First-principles data

Task: estimate the PBEsol on HSE06 geometries result for the Si_Hf-V_O associate in ferroelectric orthorhombic HfO2 (charge -3, spin 1/2, on the O site with 3 Hf at a mean 2.10 Å, about C1 symmetry, nucleus: Hf with 6 O at 2.08 to 2.76 Å and 1 Si at 2.59 Å, 2.59 Å from the atom with the most spin) (remark: hardly checked against measurements for such a metal; the electron may be partly the host's own; the orbital term is left out, and may be large; the isotropic part lacks core polarization).
Answer: ¹⁷⁷Hf Fermi contact hyperfine interaction -21.6 MHz and ¹⁷⁷Hf dipolar HFC A_dip (A∥ = A_iso + 2A_dip) -5.51 MHz

Q: What does PBEsol on HSE06 geometries give for the F_O-N_O associate in zircon-type HfSiO4 (charge +1, spin 1/2, about Cs symmetry, nucleus: Hf with 6 O at 2.03 to 2.23 Å, 1 N at 2.28 Å and 1 F at 2.31 Å, 2.28 Å from the atom with the most spin) (remark: the isotropic part lacks core polarization)?
A: The ¹⁷⁷Hf Fermi contact hyperfine interaction is -14.3 MHz and the ¹⁷⁷Hf dipolar HFC A_dip (A∥ = A_iso + 2A_dip) is -0.62 MHz.